First-principles data

Within rev-vdW-DF2, the point defect Br_{Te} in SnPtS2Te2 (P2/m, no. 10) (with 12.5% bromine) is found to have a lattice constant a of 5.808 Å, a lattice constant b of 3.900 Å, a lattice constant c of 6.649 Å, a mean distance from the doped site to its 3 nearest neighbours of 2.833 Å and a change in volume per atom of 0.130 %.
GeSi3C4 (P3m1, no. 156) was studied in PBEsol, where its lattice constant a equals 3.116 Å and its lattice constant c equals 10.20 Å.
Within PBE, the point defect S_{N} (site 2 of 4) in α-trisilicon tetranitride (1 out of 16) is found to have a lattice constant a of 8.014 Å, a lattice constant c of 5.638 Å, a mean distance from the doped site to its 3 nearest neighbours of 2.092 Å and a change in volume per atom of 4.737 %.
The point defect Al_{Sn} (next to 8 Ag and 4 Zr) in intermetallic Zr3Ag3Sn2 (P4mm, no. 99) (with 25% aluminum) was studied in LDA, where its lattice constant a equals 4.399 Å, its lattice constant c equals 7.838 Å, its mean distance from the doped site to its 12 nearest neighbours equals 2.932 Å and its change in volume per atom equals -1.806 %.
Sc substituting for Ca in 6R-CaSi2 (R-3m) (12.5% Sc) was studied in PBEsol, where its lattice constant a equals 3.850 Å, its lattice constant c equals 29.09 Å, its mean distance from the doped site to its 7 nearest neighbours equals 2.915 Å and its change in volume per atom equals -2.740 %.
Within PBE+D3(BJ), the point defect Ta_{Mo} (next to 6 Se) in Mo2Se3Te (P3m1, no. 156) (1 out of 8) is found to have a lattice constant a of 3.358 Å, a lattice constant c of 12.81 Å, a mean distance from the doped site to its 6 nearest neighbours of 2.569 Å and a change in volume per atom of 0.465 %.
Within r2SCAN, the point defect F_{N} (site 2 of 4) in Ti8N5 (titanium nitride) (P-4m2, no. 115) (1 out of 10) is found to have a lattice constant a of 4.213 Å, a lattice constant c of 8.586 Å, a mean distance from the doped site to its 6 nearest neighbours of 2.213 Å and a change in volume per atom of 1.116 %.
Within PBEsol, the point defect I_{S} (next to 3 Sn) in TiSn3S8 (titanium tin sulfide) (R-3m, no. 166) (with 6.25% iodine) is found to have a lattice constant a of 7.413 Å, a lattice constant c of 17.36 Å, a mean distance from the doped site to its 3 nearest neighbours of 2.979 Å and a change in volume per atom of 3.538 %.